Hf2ZrO6 [I4/mmm] (at 4 GPa) was studied in DFT-r2SCAN, where its volume change equals -1.422 %.

ordered TiGe0.5Si1.5 [C222] (+0.75% uniaxial strain along [001]) was studied in PET-OMAD-S (machine-learned potential), where its volume equals 14.3 Å^3/atom.

Within DFT-PBEsol, MoVS4 [P-6m2] (+1% biaxial strain in the (0001) plane) is found to have an average DOS within approximately ±0.2 eV of the Fermi level of 0.358 states/eV per atom, a spin polarization near the Fermi level of -34.78 % and a maximum spin magnetic moment on a single atom of 0.741 μ_B.

Within DFT-PBEsol, InB3N4 [P3m1] is found to have a D_calc of 5.356 g/cm3, a mean nearest-neighbour distance of 1.605 angstrom, an a-axis length of 2.753 angstrom, a c-axis length of 9.600 angstrom and a mean distance d_avg of the 4 nearest atoms from the B site of 1.637 angstrom.

FePtPdNi [Pmmm] was studied in LDA (VWN), where its average DOS within approximately ±0.2 eV of the Fermi level equals 0.937 states/eV per atom, its average electron speed at the Fermi level equals 2.824 10⁵ m/s, its spin polarization near the Fermi level equals -58.03 % and its maximum spin magnetic moment on a single atom equals 3.137 μ_B.

ordered Mg0.5Cd0.5Te [R3m] (-0.75% biaxial strain in the (0001) plane) was studied in DFT-PBEsol (remark: without LO-TO splitting), where its maximum zone-center phonon frequency (no LO-TO splitting) equals 252 1/cm.

Cs2MnFeF8 [P21/c] was studied in DFT-r2SCAN, where its net magnetization equals 0.08 μB per atom.

CoNiSi2 [Pmm2] (-1% uniaxial strain along [001]) was studied in DFT-PBEsol, where its a-axis length equals 2.875 angstrom, its cell length b equals 3.300 angstrom, its c-axis length equals 4.658 angstrom, its D_calc equals 6.530 g/cm3, its mean nearest-neighbour distance equals 2.322 angstrom and its shortest Co–neighbor distance in the first coordination shell equals 2.316 angstrom.

LaBiV2O8 [I-4m2] was studied in PBE+U, where its volume equals 15.3 Å^3/atom.

Ga6AlSb7 [Imm2] was studied in MACE-MPA-0 (machine-learned potential), where its lowest zone-centre optic mode frequency (negative when imaginary) equals 35.03 1/cm.

Within SevenNet-l3i5 (machine-learned potential), Mg2CuZnO4 [P4mm] (remark: without LO-TO splitting) is found to have a maximum zone-center phonon frequency (no LO-TO splitting) of 519 1/cm.

ordered Hf0.25Ti0.75Se2 [Cm] was studied in GFN1-xTB (tight binding) (remark: without LO-TO splitting), where its maximum zone-center phonon frequency (no LO-TO splitting) equals 276 1/cm.

Within DFT-PBEsol, ZrMoN2 [R-3m] (-0.75% biaxial strain in the (0001) plane) is found to have an a-axis length of 3.140 angstrom, a c-axis length of 15.04 angstrom, a D_calc of 8.346 g/cm3, a mean nearest-neighbour distance of 2.197 angstrom, a shortest Mo–neighbor distance in the first coordination shell of 2.190 angstrom and a longest Mo bond length in the first coordination shell of 2.190 angstrom.

Within DFT-PBEsol, Pt2Ag2AlAs [P4mm] (+0.5% biaxial strain in the (100) plane) is found to have an average DOS within approximately ±0.2 eV of the Fermi level of 0.546 states/eV per atom, a ΔE vs. the undeformed cell of 0.238 meV/atom and a mean in-plane stress σ∥ (positive = tensile) of 0.516 GPa.

Within MACE-MPA-0+D3(BJ) (machine-learned potential), InGaSeTe [P-3m1] (-1% biaxial strain in the (0001) plane) (remark: without LO-TO splitting) is found to have a maximum zone-center phonon frequency (no LO-TO splitting) of 254 1/cm.

LiNa2CuS2 [P-6m2] was studied in DFT-PBEsol, where its elastic constant C33 equals 41.92 GPa and its elastic constant C44 equals 20.03 GPa.